DFT results

We ran PET-MAD-S 1.6 (machine-learned potential) on a neutral In monovacancy (V(In)) in InPd2Th2 in P4/mbm (30-atom supercell, elemental reference states) and found that its defect formation enthalpy ΔHf is 2.3 eV.

When Ba4InO in I41/a is calculated with SevenNet-0 (machine-learned potential), the enthalpy of formation is -1.0 eV per atom.

When ordered Sn0.5Ge0.5 (001) in P2_1 (15.1 Å thick hydrogen-passivated film) is calculated with r²SCAN+D3(BJ)-ATM, the electron affinity is 4.2 eV.

When As substituting for Mg in Mg2SiO4 in I41/amd (1 in 8) is calculated with r2SCAN, the cell spin magnetic moment is 0.999 μ_B and the maximum site-projected spin moment is 0.334 μ_B.

We ran HSE03 on ordered Y2Si0.5Ge0.5S (100) in I-4m2 (d_slab = 14.1 Å) (remark: doubtful: it includes the strain energy of another functional's geometry) and found that its surface energy per unit area is 0.8 J m⁻².

We ran HSE06 on a Te-for-Se substitution (Te(Se)) (4-fold site) in NaSe2 in I-42d (site fraction 1/32) (remark: doubtful: it includes the strain energy of another functional's geometry) and found that its substitutional energy is 0.3 eV.

When a N-for-Se substitution (N(Se)) (3-fold site) in Rh6LaSe8 in R-3 (site fraction 1/16) is calculated with HSE12, the density of states within about 0.4 eV of the Fermi energy is 0.306 states/eV per atom.

We ran optB86b-vdW on a Sn-for-Al substitution (Sn(Al)) (site 1 of 2) in Al2Zn3Se6 in R3 (site fraction 1/8) (remark: doubtful: the moment doesn't fit the electron count, so bands are partly filled on this k-mesh) and found that its cell spin magnetic moment is 0.786 μ_B and its maximum site-projected spin moment is 0.147 μ_B.

When a Si-for-Co substitution (Si(Co)) in Co2B in I4/mcm (25% Si doping) is calculated with LDA, the density of states within about 0.4 eV of the Fermi energy is 0.680 states/eV per atom, the spin polarisation near the Fermi level is -8.79 %, the cell spin magnetic moment is 0.341 μ_B and the maximum site-projected spin moment is 0.171 μ_B.

When an Ir-for-Si substitution (Ir(Si)) in rutile-type SiO2 (site fraction 1/16) is calculated with optB86b-vdW, the cell spin magnetic moment is 0.999 μ_B and the maximum site-projected spin moment is 0.593 μ_B.

When a neutral vanadium-on-Ti antisite defect in V2Ti2C3N in R-3m (32-atom supercell, elemental reference states) is calculated with HSE06 (remark: doubtful: it includes the strain energy of another functional's geometry), the defect formation enthalpy ΔHf is 1.5 eV.

We ran HSE06 on ordered Ge2.5Si2.5C in P1 and found that its density of states within about 0.4 eV of the Fermi energy is 0.062 states/eV per atom.

When an Al-for-Si substitution (Al(Si)) in Pd2CaGeSi in I4mm (site fraction 1/5) is calculated with HSE06, the density of states within about 0.4 eV of the Fermi energy is 0.414 states/eV per atom.

When neutral interstitial Pt (Pt(i)) in Pt4La3Ge4 in Immm (33-atom simulation cell) is calculated with WC, the density of states within about 0.4 eV of the Fermi energy is 0.581 states/eV per atom.

When Sc4Rh2Ga in R-3m is calculated with PBEsol, the atomic volume is 19 Å³ per atom.

We ran SevenNet-l3i5 (machine-learned potential) on neutral interstitial Nb (Nb(i)) in NbTe5 in Cmcm (36-atom cell, Nb-rich growth conditions) (remark: doubtful: it includes the strain energy of another functional's geometry) and found that its defect formation enthalpy ΔHf is 1.2 eV.